Calculated properties

With MACE-MPA-0 (machine-learned potential), we obtain for GeSi$_{3}$Sn$_{4}$ (space group P3m1) a bulk modulus K of 54 GPa.
Calculations on carbon diselenide (CSe$_{2}$) (space group P4$_{2}$/mnm) (under 1.5 GPa) with r²SCAN+D3(BJ) yield a bulk modulus K of 14 GPa.
With PET-OMat-S (machine-learned potential), we obtain for CdMg$_{4}$Pd$_{3}$ (space group R$\bar{3}$m) a bulk modulus K of 79 GPa.
Calculations on Al$_{2}$Au$_{2}$Sc$_{3}$Zn$_{2}$ (space group Cm) with PBEsol yield a bulk modulus K of 101 GPa.
With PET-OMat-S (machine-learned potential), we obtain for NaSn2Te3 (space group Immm) a bulk modulus K of 32 GPa.
Calculations on Ge$_{2}$Hf$_{2}$Zr (space group P4/mbm) with PET-OMat-S (machine-learned potential) yield a bulk modulus K of 126 GPa.
Calculations on O$_{6}$TaTiV$_{2}$ (space group R3) with MACE-MPA-0 (machine-learned potential) yield a bulk modulus K of 188 GPa.
With r2SCAN, we obtain for Li3PtPd8 (space group R-3m) a bulk modulus K of 118 GPa.
Calculations on CuGe$_{2}$MnSr (space group I$\bar{4}$m2) with MACE-MPA-0 (machine-learned potential) yield a bulk modulus K of 60 GPa.
Calculations on Ca$_{3}$Cu$_{2}$P$_{4}$Zn$_{2}$ (space group P$\bar{3}$m1) with BEEF-vdW yield a bulk modulus K of 66 GPa.
Calculations on AlHgN$_{3}$O$_{6}$ (space group R3) with MACE-MPA-0 (machine-learned potential) yield a bulk modulus K of 8 GPa.
Calculations on GeIr$_{2}$Ni$_{2}$Si (space group P4mm) with r2SCAN yield a bulk modulus K of 244 GPa.